First-principles data

According to HSE06, Ga_Si–H_i in 4H-SiC (at a cubic (k) Si lattice site, total spin moment 1 μB in the -1 charge state and 0 μB in the -2 charge state) (remark: one charge is never the lowest (negative U); the pair isn't bound at some charges; such values missed their lab check) has an emission bandwidth at 0 K for electron capture by a center of charge -1 of 0.57 eV and a spectral width of the emission at T = 0 K (h⁺ capture, initial q = -2) of 0.48 eV.
At the HISS level, C_O–Sn_Hf in monoclinic HfO2 in P2_1/c, No. 14 (O site type: 3 × Hf at mean 2.08 Å, spin polarization 0 μB at q = +2 and 1 μB at q = +1, metastable minimum used for q = +2) (remark: a lower electronic state was found; one charge is never the lowest (negative U); the host also self-traps holes; such values missed their lab check) shows a spectral width of the emission at T = 0 K (h⁺ capture, initial q = +1) of 0.56 eV.